First-principles data

With r²SCAN+rVV10, we obtain for a short-circuited VN(111)/Hf0.5Zr0.5O2(001)/VN(111) capacitor with a polar Pca2_1 film and V-terminated electrodes (8 cation planes thick, ordered alloy, rock-salt VN strained to fit the film, abrupt single-domain model, polarization counted from cubic fluorite, at the interface that the polarization points away from) (remark: not checked against measurements) an areal number density of film Zr to electrode V contacts of 12.6 per nm², a shortest contact distance between film Zr and electrode V atoms of 2.89 Å and a mean interfacial bond length between film Zr and electrode V of 3.40 Å.

With r²SCAN+rVV10, we obtain for a shorted capacitor of polar (Pca21) Hf0.5Zr0.5O2 (111) between V(111) electrodes (6 cation planes thick, ordered alloy, bcc V strained to fit the film, abrupt single-domain model, polarization counted from cubic fluorite, at the interface that the polarization points away from) (remark: not checked against measurements; an electrode reconstructed) an areal number density of film Zr to electrode V contacts of 17.7 per nm², a shortest contact distance between film Zr and electrode V atoms of 2.86 Å and a mean interfacial bond length between film Zr and electrode V of 3.37 Å.